Computed values

Crystal  Space group  System  Functional  Remark  Result  observed
Ba2SrAg2  P4/mbm, no. 127  neutral strontium-on-silver antisite defect (Sr_Ag), cell size N_atoms = 30  DFT (r2SCAN)  -  density of states within about 0.4 eV of the Fermi level 0.870 states/eV per atom  -
SnZnS2  P63mc  -  rVV10  -  shear modulus (Hill average) 16.08 GPa; Young's modulus (Hill average) 42.60 GPa; elastic constant C11 75.70 GPa; elastic constant C12 35.68 GPa  -
ZrPd5Ag2 (100)  I4/mmm, no. 139  4.0 Å thick  EV93  -  work function 3.95 eV  -
CsRbNbVN4  F-43m, no. 216  -  DFT (r2SCAN)  -  formation energy -1.00 eV/atom  -
La2Ru2SnSi  P4mm, no. 99  -  optB88-vdW  -  calculated band gap 0.00 eV  -
Pb2Ti4O9Cl2  C2/m, no. 12  -  HSEsol  -  calculated band gap 3.18 eV  -
NbW2Mo8 (110)  C2/m, no. 12  8.3 Å thick  DFT (r2SCAN)  -  surface energy 3.41 J/m2  -
Ba2Pd3In  R-3m, no. 166  neutral indium vacancy (V_In), cell size N_atoms = 24  DFT (r2SCAN)  -  mean outward shift of the defect site's first shell of neighbours 0.019 Å; largest shift of a host atom 0.156 Å  -
Ga2AlBAs4 (11-20)  R3m, no. 160  9.6 Å thick  SevenNet-0 (machine-learned potential)  -  surface energy 0.33 J/m2  -
CaLaAsSe (11-20)  R3m, no. 160  10.7 Å thick  hybrid DFT (HSE06)  -  mean distance to the nearest neighbour 2.923 Å; distance between the film's outermost nuclei 8.767 Å; shortest distance between two atoms 2.867 Å  -
cubic Laves phase EuIr2  -  -  DFT (r2SCAN)  -  net magnetic moment 2.05 μB/atom  -
strontium uranate  R-3m, no. 166  -  rMS-RPBEl  doubtful  mean electron effective mass 4.33 m_e  -
Ag2Hg6BiSbO12  R-3  -  hybrid DFT (HSE06)  doubtful: it includes the strain energy of another functional's geometry  energy of mixing from AgHg3SbO6 and AgHg3BiO6 in the R-3c structure 0.496 meV/atom  -
NiSi2  Fm-3m  -  MACE-MPA-0 (machine-learned potential)  -  longitudinal speed of sound in a polycrystal 6.984 km/s; transverse speed of sound in a polycrystal 3.250 km/s; elastic Debye temperature 458.0 K  -
ordered V3As0.25P0.75  Fm-3, no. 202  -  mBEEF  -  density of states within about 0.4 eV of the Fermi level 0.722 states/eV per atom  -
Sr3Mg4Y  P4/mmm, no. 123  neutral magnesium-on-strontium antisite defect (Mg_Sr) (next to 8 Mg, 5 Sr and 1 Y), 32-atom supercell, referenced to the pure elements  DFT (r2SCAN)  -  formation energy 0.42 eV  -
L12 FePd3  -  silicon-on-palladium substitution (Si_Pd), substitution level 1/24  DFT (r2SCAN)  doubtful  net spin moment of the cell 34.37 μB  -
V4Cr (10-11)  R-3m, no. 166  10.3 Å thick  hybrid DFT (HSE06)  -  work function 3.69 eV  -
MgHfAs2 (11-20)  R-3m, no. 166  5.7 Å thick  hybrid DFT (HSE06)  -  density of states within about 0.2 eV of the Fermi level 0.300 states/eV per atom  -
zinc silicate phase II  -  hydrogen-on-oxygen substitution (H_O), substitution level 1/16  CAM-B3LYP  doubtful  calculated widest gap near the Fermi level 3.992 eV  undoped Zn2SiO4 (willemite, R-3): band gap = 5.4 eV
MgCd2SSe2  Cm, no. 8  tellurium-on-selenium substitution (Te_Se) (site 4 of 4), substitution level 1/12  MACE-MPA-0 (machine-learned potential)  -  substitution energy 0.62 eV  -
Ga2Ti2O7  P21/c, no. 14  zinc-on-gallium substitution (Zn_Ga), substitution level 1/8  RS-DDH  -  calculated gap between filled and empty levels 3.015 eV; net spin moment of the cell 1 μB; largest spin moment on one atom 0.750 μB  -
SrOs2O6 (10-11)  P-31m, no. 162  10.2 Å thick  DFT (r2SCAN)  -  calculated band gap 0.00 eV  -
TaRuCoZn (110)  F-43m, no. 216  16.9 Å thick  DFT-PBEsol  -  surface energy 2.67 J/m2  -
RuOs2P12  P-1  -  DFT (r2SCAN)  -  volume 15.6 Å³/atom  -
Hf6In2N  P-3m1, no. 164  -  r2SCAN+D3(BJ)  -  density of states within about 0.4 eV of the Fermi level 0.765 states/eV per atom  -
sodium peroxide (110)  Cmce, no. 64  6.4 Å thick  PBEsol+D3  doubtful: it includes the strain energy of another functional's geometry  surface energy 0.85 J/m2  -
Ga3Al4P4As3  R3m, no. 160  tellurium-on-phosphorus substitution (Te_P) (site 2 of 4), substitution level 1/12  hybrid DFT (HSE06)  doubtful: it includes the strain energy of another functional's geometry  substitution energy 1.56 eV  -
In3GaSe2S2  Pm  -  r2SCAN+D3(BJ)  -  lattice constant a 6.721 Å; lattice constant b 3.858 Å; lattice constant c 8.516 Å; β of the conventional cell 104.9 °  -
InGa4P4As  R3m, no. 160  -  hybrid DFT (HSE06)  -  calculated widest gap near the Fermi level 1.772 eV; calculated gap between filled and empty levels 1.772 eV  -
BaPdGe2  R-3m, no. 166  neutral germanium vacancy (V_Ge), cell size N_atoms = 52  DFT (r2SCAN)  -  mean outward shift of the defect site's first shell of neighbours -0.015 Å; largest shift of a host atom 0.125 Å  -
Cu2Ge3O8 (110)  C2/m, no. 12  9.7 Å thick  DFT (r2SCAN)  not the ground state  electron affinity 5.85 eV  -